DFT results

Formula & Space group & System & Method & Remark & Formation energy [eV per atom] & observed \\
\hline
Ti₂CrZn & P4/mmm, #123 & - & hybrid DFT (HSE06) & - & 0.11 & - \\
Sc₃O & R3̄c, #167 & - & hybrid DFT (HSE06) & doubtful: it includes the strain energy of another functional's geometry & -1.52 & - \\
NiAgPd2Au2 & P3m1 & - & SCAN+rVV10 & doubtful: it includes the strain energy of another functional's geometry & 0.02 & - \\
ordered InAs₀.₈₇₅Sb₀.₁₂₅ & P4̄m2, #115 & - & hybrid DFT (HSE06) & - & -0.34 & - \\
Na2HCl & P4/mmm & - & rVV10 & - & -1.08 & - \\
CBrN & R3m, #160 & - & r²SCAN+rVV10 & - & 0.38 & CBrN (Pmmn): formation enthalpy = 33.58 kcal/mol (298 K) \\
Rb₂Ag₂HfS₄ & C222, #21 & - & DFT (r2SCAN) & - & -1.22 & - \\
KScBi₂O₆ & R3, #146 & - & DFT (r2SCAN) & - & -1.90 & - \\
Au2SnBi & P3m1 & - & DFT (PBEsol) & - & -0.12 & - \\
TaW3S4Te4 & Pm & - & PET-OMat-S (machine-learned potential) & doubtful: it includes the strain energy of another functional's geometry & -0.47 & - \\
SrAuSn3 & I4mm & - & SCAN+rVV10 & doubtful: it includes the strain energy of another functional's geometry & -0.55 & - \\
Al₅GaAs₅Se & P1, #1 & - & DFT-LDA & doubtful: it includes the strain energy of another functional's geometry & -0.30 & - \\
Cu₂Pb₂PBi₃ & C2, #5 & - & DFT (r2SCAN) & - & 0.16 & - \\
K3SiBr7 & P4/mbm & - & SevenNet-l3i5 (machine-learned potential) & - & -1.29 & - \\
Ir₅NiSi₆ & C2/m, #12 & - & DFT (PBEsol) & - & -0.51 & - \\
SnH3Cl & Cmc21 & - & rVV10 & - & -0.13 & - \\
HfTi₂Se₆ & C2/m, #12 & - & HSE06+D3(BJ) & doubtful: it includes the strain energy of another functional's geometry & -1.33 & - \\
BaInSiF & P4/nmm, #129 & - & hybrid DFT (HSE06) & doubtful: it includes the strain energy of another functional's geometry & -1.63 & - \\
LaCo₂P & Cmmm, #65 & spins ferromagnetic & DFT (r2SCAN) & doubtful: it includes the strain energy of another functional's geometry & -0.56 & - \\
Pb2ZnSSe2 & Cmc21 & - & AM05 & doubtful: it includes the strain energy of another functional's geometry & -0.53 & - \\
SrPdH₆ & R3̄m, #166 & - & RPA@r²SCAN & - & -0.23 & - \\
In2PbMo2O8 & R-3m & - & DFT (r2SCAN) & - & -1.76 & - \\
CaPdSb & P6₃/mmc, #194 & - & r²SCAN+SOC & - & -0.95 & - \\
HfTiW₂C₃ & Cm, #8 & - & DFT (PBEsol) & - & -0.58 & - \\
Ti7GaN2 & Fm-3m & - & AM05 & - & -0.93 & - \\
Hg₄Zn₂Se₅Te & P3m1, #156 & - & BEEF-vdW & - & -0.23 & - \\
WNb₆ & C2/m, #12 & - & PET-OMAD-S (machine-learned potential) & - & 0.00 & - \\
Sc₅Ag₄Cd & P4/mmm, #123 & - & DFT (PBEsol) & - & -0.31 & - \\
Sr₂RuPt₃Si₄ & P4̄m2, #115 & - & r²SCAN+rVV10 & - & -0.94 & - \\
Zr₂HfCu₃ & P4/mmm, #123 & - & optPBE-vdW & doubtful: it includes the strain energy of another functional's geometry & -0.12 & - \\
Fe2Cu3Ge & P63/mmc & - & SevenNet-l3i5 (machine-learned potential) & - & 0.12 & - \\
ordered GeS₀.₆₂₅Se₀.₁₂₅Te₀.₂₅ & P2/m, #10 & - & MACE-MPA-0 (machine-learned potential) & - & -0.15 & - \\